Simulation summary

With r²SCAN, we obtain for Al2CrS4 (Fd-3m) a 400–700 nm absorption cross section per volume of a sphere in water in the small-particle limit of 3.1 μm²/μm³ and a 700–1350 nm absorption cross section per volume of a sphere in water in the small-particle limit of 9.6 μm²/μm³.

Calculations on Li₅PuSe₄ (Immm) with r²SCAN yield an electron effective mass m* of 8.20 m_0.

Calculations on YScNi₂ (Amm2) with r²SCAN yield a ρ × λ (worst axis) of 22.5 ×10⁻¹⁶ Ω m².

Calculations on Zn3Al2 (R-3m) with r²SCAN yield a Zn 3d PDOS at EF (states/eV/Zn atom) of 0.009 and an Al 3p PDOS at EF (states/eV/Al atom) of 0.22.

Calculations on K₂Na₄BiSb (P-6m2) with r2SCAN+rVV10 yield an E_form of -0.5 eV atom⁻¹.

Calculations on Fr₂KU₂Si₄O₁₄ (Cmmm) with HSE06 yield a maximum magnitude of the atomic-sphere moment μ(U) of 1.58 μB.

Calculations on recoil-free γ-ray resonance absorption by iridium-193 in LaIrPtSn₂ (P4/nmm) with r²SCAN yield an iridium isomer shift referenced to metallic iridium of 0.18 mm/s.

With r²SCAN, we obtain for Y₂NiRu₃ (R-3m) a ρ × λ (worst axis) of 79.7 ×10⁻¹⁶ Ω m².